Computed values

Within LDA, the (110) surface of AgZn2Ga (P4/mmm) (9.6 Å film) (remark: doubtful: it includes the strain energy of another functional's geometry) is found to have a surface energy σ of 0.69 J/m^2. A (010)-oriented surface of MgCd<sub>2</sub>Hg<sub>2</sub>Te<sub>5</sub> (Imm2, #44) (9.2 Å film) was studied in vdW-DF-C09 (remark: doubtful: it includes the strain energy of another functional's geometry), where its surface energy σ equals 0.37 J/m^2. Within HSE06, a (110)-oriented surface of chalcopyrite InGaSb<sub>2</sub> (11.2 Å film) is found to have a surface energy σ of 0.48 J/m^2. Within HSE06, the (100) surface of K2CdSbH (P21/m) (14.1 Å film) is found to have a surface energy σ of 0.14 J/m^2.